Computed values

* an extra Be atom in amorphous Ti42C17N41, relaxed from the largest voids, mean over sites: r²SCAN (remark: a learned potential made the glass) on-site magnetic moment of beryllium at the saddle point of the lowest-activation-energy hop 0.0 Bohr magnetons, closest-atom distance from Be at the transition state of the lowest-barrier diffusion hop 1.63 Å